{"compound": "URuH5", "space_group": "Immm", "method": "r2SCAN", "V/N [A^3/atom]": 8.7}
{"compound": "C10H13NO5Rh", "space_group": "P-1", "method": "r2SCAN+rVV10", "Bader volume averaged over N sites [Å³]": 12.7, "Bader volume averaged over H sites [Å³]": 5.7, "Bader volume averaged over Rh sites [Å³]": 13.3, "Bader volume averaged over C sites [Å³]": 8.8, "Bader volume averaged over O sites [Å³]": 15.1}
{"compound": "KLi2I3", "space_group": "P-4m2, tetragonal", "method": "r2SCAN+rVV10", "computed min. direct gap (incl. SOC) [eV]": 4.31}
{"compound": "NaSrCrF6", "space_group": "P21/c, monoclinic", "method": "r2SCAN+U", "m*_DOS (electrons) [m₀]": 4.5, "N_C (300 K) [cm^-3]": 2.4e+20, "E(next same-spin CB) − E(lowest CB) [eV]": 0.00, "ΔE from CBM to opposite-spin CBM [eV]": 0.82, "hole effective mass [m₀]": 48, "m_h* (DOS) [m₀]": 17}
{"compound": "Na3PtRh3O8", "space_group": "R-3m, rhombohedral", "method": "r2SCAN shifted to the HSE06 gap", "n(E ⊥ c) at 589 nm": 2.54, "refractive index along the c axis at 589 nm": 2.10}
{"compound": "Nb6VSn", "space_group": "Cmmm, orthorhombic", "method": "r2SCAN", "Bader volume averaged over Nb sites [Å³]": 17.7, "Bader volume averaged over V sites [Å³]": 13.7, "Bader volume averaged over Sn sites [Å³]": 22.5}
{"compound": "CsAuS", "space_group": "Cmcm, orthorhombic", "method": "r2SCAN+rVV10", "m*_DOS (electrons) [m₀]": 0.87, "N_C (300 K) [cm^-3]": 2e+19, "energy separation to the next conduction band [eV]": 0.20, "hole effective mass [m₀]": 1.1, "m_h* (DOS) [m₀]": 1.3, "effective density of states for holes at T = 300 K [cm^-3]": 3.8e+19}
{"compound": "TlCaUBr6", "space_group": "P-31c, trigonal", "method": "r2SCAN+U", "ΔH_f [eV/atom]": -1.79}
{"compound": "Ca3Pt4Ga4", "space_group": "I-43m, cubic", "method": "r2SCAN", "shear modulus μ [GPa]": 32.1, "elastic modulus (E) [GPa]": 87.3, "Poisson ratio (ν)": 0.36, "mass per unit volume [g/cc]": 8.58, "B [GPa]": 103, "universal anisotropy factor A_U": 0.09}
{"compound": "Cr3Zn2N", "space_group": "P4132, cubic", "method": "HSE06", "computed band-gap energy [eV]": 0.00}
{"compound": "CeGdS3", "space_group": "Pnma, orthorhombic", "method": "r2SCAN", "magnetization [T]": 0.10}
{"compound": "C18H20CuN6O8", "space_group": "P-1, triclinic", "method": "r2SCAN+rVV10", "depth of the opposite-spin VBM below the overall VBM [eV]": 0.58, "fully spin-polarised energy range at the bottom of the conduction band [eV]": 1.11}